HSE06 run on V_O near the a-Al2O3/β-Ga2O3(-201) interface, a-Al2O3 side, 3.4 Å from interface 2, site with 3 Al nearest neighbors (remark: one site in one model; shallow levels aren't counted; a nearby site is lower; a lower state of another sort isn't counted; a lower structure may be missing) finished: stable charge across the gap of β-Ga2O3 = 2 e